Simulation summary

## decomposition of adsorbed CHCHCCCHCHCCH to adsorbed CHCCHCHCC and adsorbed C₂H₂ on the Rh(100) surface
harmonic transition-state theory on r2SCAN+rVV10//rev-vdW-DF2 results
remark: the same calculation in rev-vdW-DF2 missed its lab check on barriers
log10 of the forward rate coefficient in s⁻¹ at 200 °C: 2.9
log10 of the forward rate coefficient in s⁻¹ at 300 °C: 4.8
log10 of the forward rate coefficient in s⁻¹ at 400 °C: 6.1
log10 k_b (s⁻¹ per site, unit coverages) at 300 °C: -1.7

## Al(CH₃)₃(ads) → Al(CH₃)₂(ads) + CH₃(ads) on F-covered Ru(0001), initial F coverage 11.8 atoms nm⁻², surface cell area 1.02 nm²
harmonic transition-state theory on optB88-vdW//rev-vdW-DF2 results
remark: the same calculation in rev-vdW-DF2 missed its lab check on clean surfaces' barriers; it may split as it lands; no saddle, as the path falls straight to the products; may be too fast, as any rise to the separated fragments isn't counted
log10 of the forward rate coefficient in s⁻¹ at 200 °C: 13.0
log10 of the forward rate coefficient in s⁻¹ at 300 °C: 13.1
log10 of the forward rate coefficient in s⁻¹ at 400 °C: 13.1

## CH₃CH₂CH₂CH₃* dissociation to CH₃CH₂CH₂CH₂* + H* at the (100) surface of iridium
harmonic transition-state theory on RPBE//rev-vdW-DF2 results
remark: the reactant is unbound in this method, so this means little
log10 of the forward rate coefficient in s⁻¹ at 200 °C: 6.9
log10 of the forward rate coefficient in s⁻¹ at 300 °C: 7.9
log10 of the forward rate coefficient in s⁻¹ at 400 °C: 8.6

## elementary step Si₂H₆(ad) → SiH₃SiH₂(ad) + H(ad) on acac-modified Mo(110) (ligand density 2.3 nm⁻²), 1.75 nm² cell, acac: acetylacetonate
harmonic transition-state theory on r2SCAN+rVV10//rev-vdW-DF2 results
remark: the same calculation in rev-vdW-DF2 missed its lab check on clean surfaces' barriers; it may split as it lands; the layer has a lower arrangement that the search missed; further bonds break past the saddle
log10 of the forward rate coefficient in s⁻¹ at 200 °C: 13.0
log10 of the forward rate coefficient in s⁻¹ at 300 °C: 13.1
log10 of the forward rate coefficient in s⁻¹ at 400 °C: 13.1